We ran r2SCAN+rVV10 on the reaction O-Y(C5H5)2* + O3 → O-Y(C5H5)(C5H5O3)* (oxidant's insertion; following O-H* + YCp3 → O-Y(C5H5)2* + CpH; the grafted Y is bonded to one O and one OH of the surface) on low-cristobalite SiO2(101) with 4.9 single silanol groups per square nanometre (1.63 nm² cell) and found that its bond length d_C–O in the reaction product (shorter of two new bonds) is 1.45 Å and its newly formed C-O bond length in the product (longer of two) is 1.46 Å.

When Zr–O bond cleavage in ZrF3-OZr(OH)3 (a cluster model of ZrO2) by H3PO4 in aqueous solution (3 further explicit waters, etchant at 1 mol/L, a path on which the metal first binds the new group) is calculated with PBE0-D3(BJ)/SMD//B3LYP-D4 (remark: this method missed its lab check; the change with temperature is unreliable; the metal has fewer neighbors than in many solids, so may react far more easily than its film; the metal may hold too few waters; ωB97M-V's barriers on metals are below measured ones; forms with a further bridge, which can be much lower, were left out), the common logarithm of the transition-state theory (TST) rate per bond per second in 1 molar etchant at 80 °C is 5.6 and the common logarithm of the transition-state theory (TST) rate per bond per second in 1 molar etchant at 160 °C is 7.1.

When wurtzite ZnO with Ce on 4.17% of the cation sites and compensating vacancies on 4.17% of the cation sites (stress-free, one quasi-random Zn44Ce2O48 cell, single domain) is calculated with r2SCAN (remark: the same calculation in r2SCAN+rVV10 missed its lab check), the piezoelectric strain coefficient d33 is 10.7 pm/V, the piezoelectric strain coefficient d31 is -5.7 pm/V, the piezoelectric strain coefficient d15 is -14.2 pm/V and the substrate-clamped piezoelectric response d33,f along c is 5.11 pm/V.

When the transition state of the gas-phase ligand exchange Pt(CH3)2(cod) + SiH(CH3)3 → PtH(CH3)(cod) + Si(CH3)4 (singlet path, step 1 of 2; cod: 1,5-cyclooctadiene) is calculated with ωB97X-D3(BJ), the interatomic distance R(Pt-C) for the bond cleaved during the reaction is 2.16 Å, the Mayer bond order for the platinum–carbon bond that undergoes cleavage in the reaction is 0.88, the interatomic distance R(Si-H) for the bond cleaved during the reaction is 1.58 Å, the Mayer bond order for the silicon–hydrogen bond that undergoes cleavage in the reaction is 0.69, the Pt-H bond distance (bond that forms during the reaction) is 1.76 Å and the Mayer bond order of the new Pt–H bond made by the reaction is 0.23.

When an interstitial hydrogen atom in bromellite (BeO) (net spin 0 μB at charge +1 and 1 μB at charge 0, in a metastable form at charge +1) is calculated with HSE06 (remark: one charge is never the lowest (negative U); such energies were too low in their lab check), the optical ionization energy (vertical) for electron detrapping from charge 0 is 7.76 eV and the vertical emission energy for recombination of a valence band hole with the defect in charge state 0 is 1.81 eV.

When Si–Si bond oxidation in SiF3-SiH2F (Si cluster model) by aqueous HO2⁻ (3 further explicit waters, etchant at 1 mol/L, multistep oxidation) is calculated with LC-ωPBE-D3(BJ)/SMD//B3LYP-D4 (remark: this method missed its lab check), the Gibbs free energy of the reactant complex relative to the separated reactants at 25 °C is 15.5 kJ mol⁻¹, the G_rel of the 1st TS (Si–O formation with 2-fold H transfer, 25 °C, separated reactants as reference) is 15.7 kJ mol⁻¹, the Gibbs energy change from the separated reactants to the first intermediate (adduct) at 25 °C is -81.3 kJ mol⁻¹, the Gibbs energy of the second transition state relative to the separated reactants (Si-O forms, Si-O breaks and H transfer, 25 °C) is -36.8 kJ/mol, the ΔG_rel of the 2nd intermediate vs. free reactants (uncleaved bond), 25 °C is -65.6 kJ mol⁻¹ and the free energy of transition state 3 relative to the isolated reactants, Si-O bond forming while the Si-Si and O-O bonds break with H transfer, 25 °C is -12.9 kJ mol⁻¹.

When a parallel bilayer of WSi2N4 with its upper layer shifted 5/12 of the cell's long diagonal from AbBcBbA AbBcBbA stacking (at -2% biaxial strain, sites lettered from the bottom, anions in capitals, AbBcBbA BcCaCcB is at 1/3) is calculated with r2SCAN+rVV10 (remark: not checked against measurements), the relative stacking energy (reference: AbBcBbA BcCaCcB) is 6.06 meV per unit cell, the vertical distance between the nearest atomic planes of adjacent layers is 3.034 Å and the electrostatic potential jump from the vacuum below to the vacuum above is 70.7 mV.

We ran HSE06 on r2SCAN geometries on an O atom (bonded to 3 In; 3.60 Å from the defect) at an O vacancy holding two H (charge 0; as two H on metals; the missing O was bonded to 3 In; nearest metals In at 1.9 Å, In at 2.1 Å, In at 2.3 Å, In at 3.1 Å and Ga at 3.4 Å) in non-crystalline In–Ga–Zn oxide with [In]:[Ga]:[Zn] = 2:1:1 (remark: such values missed their lab check; a learned potential made the glass) and found that its ¹⁷O QCC (C_Q) is 4.36 MHz.

We ran HSE06 on r2SCAN geometries on a Ga atom (neighbours O at 1.89, 1.91, 1.94 and 2.01 Å; H at 1.64 Å; nearest metal Zn at 2.91 Å; 1.64 Å from the defect) at an O vacancy holding one H (charge -1; as H on metal; the missing O was bonded to 3 Ga; nearest metals Ga at 1.5 Å, Ga at 2.0 Å, Zn at 2.7 Å, Ga at 2.8 Å and Zn at 3.4 Å) in gallium zinc oxide (amorphous, 2 Ga per 1 Zn) (remark: such values missed their lab check; a learned potential made the glass; metals trap two of the electrons) and found that its C_Q(⁷¹Ga) is -14.5 MHz and its ηQ is 0.57.

When a freestanding (010) thin film (t = 3 nm) of Ni1 Si1 [No. 62] (18 atomic layers, with 3.5 N atoms/nm² adsorbed in an ordered layer on the top face) is calculated with PBEsol on rescaled r2SCAN geometries (remark: this method missed its lab check on elements' work functions), the work function Φ averaged over both faces is 4.76 eV.

We ran HSE06 ΔSCF on r2SCAN geometries on a Ga atom (neighbours O at 1.92, 1.93, 2.00 and 2.09 Å; H at 1.56 Å; nearest metal Ga at 2.92 Å; 1.56 Å from the defect) at an O vacancy with one H 3.0 Å away (charge -1; as H on metal; the missing O was bonded to 3 Ga; the metals nearest to the vacant site are Ga at 1.0 Å, Ga at 1.8 Å, Ga at 2.5 Å, Ga at 3.0 Å and Ga at 3.2 Å) in Ga2O3 (amorphous) (remark: not checked against measurements; a learned potential made the glass; metals trap two of the electrons; includes a lasting rearrangement of the glass; without the cell's charged background, about 0.2 eV higher per unit of positive charge) and found that its Ga 2p BE shift vs. mean Ga BE of the defect-free film is -0.77 eV.

When the reaction PtF4* → PtF3* + F* on Pt(111) is calculated with harmonic transition-state theory on optB88-vdW//rev-vdW-DF2 (remark: the same calculation in rev-vdW-DF2 missed its lab check on barriers), the log10 of the forward rate constant in s⁻¹ at 200 °C is 5.6, the log10 of the forward rate constant in s⁻¹ at 300 °C is 6.9, the log10 of the forward rate constant in s⁻¹ at 400 °C is 7.8 and the log10 kb (s⁻¹ per site, unit coverages) at 300 °C is 6.7.

We ran RPBE//rev-vdW-DF2 on the reaction TiCl4* → TiCl3* + Cl* on Al-terminated Al3Ti(110) precovered with 5.7 C2H5 per nm² (1.4 nm² cell) (remark: the program warned about an electronic state; the layer rearranges into a higher form than its reference, and a lower one may exist; only an estimate, as no saddle converged) and found that its apparent activation energy relative to the gas-phase reactant is 2.26 eV.

When an O3≡Si• dangling bond near the SiO2/Si0.75Ge0.25(110) interface, with the Si0.75Ge0.25 pseudomorphically strained to Si (4.3 Å into the amorphous SiO2 from interface 2, total charge 0, reaction: Si-H + HCl → Si-Cl + H2) is calculated with r2SCAN (remark: one path at one site in one model; the reactants have a lower arrangement; only H's modes are counted; not checked against measurements), the vibrational zero-point term in the forward activation barrier for ¹H is -0.078 eV, the zero-point energy contribution to the forward reaction barrier for deuterium is -0.055 eV, the change in reverse barrier height due to zero-point energy, H case is 0.020 eV, the zero-point shift of the backward barrier, ²H is 0.014 eV, the zero-point energy correction to the reaction energy, with hydrogen is -0.098 eV and the ΔE_ZPE (reaction, D) is -0.070 eV.

We ran B2GP-PLYP-D3(BJ)//ωB97X-D3(BJ) on the GeF⁻-forming DEA pathway of gaseous GeF(hmds), e⁻ + GeF(hmds) → GeF⁻ + hmds (hmds: bis(trimethylsilyl)amido) (remark: not checked against measurements) and found that its thermochemical threshold at 0 K is 3.29 eV.

We ran r2SCAN on HSE06 geometries on the silicon-hydrogen pair (Si_Zr–H_i) in monoclinic ZrO2 [No. 14] (charge 0, spin 1/2, about C1 symmetry, nucleus: O with 1 Si at 1.66 Å and 2 Zr at 2.15 to 2.20 Å, 1.66 Å from the atom with the most spin) (remark: this charge is never the stable one) and found that its ¹⁷O quadrupole coupling constant is -2.70 MHz and its atomic spin population (Voronoi partitioning) is 0.074 electrons.